scalar-relativistic r²SCAN predicts that an isolated pair of neutral Y and Ta atoms (lowest electronic state found, classical scattering by the repulsive part of the potential, Y striking Ta at rest, by laboratory energy) (remark: not checked against measurements) has a Sn(E = 149 eV) of 325 eV Å², a Sn(E = 447 eV) of 637 eV Å², a Sn(E = 1491 eV) of 1220 eV Å² and a Sn(E = 4474 eV) of 2030 eV Å².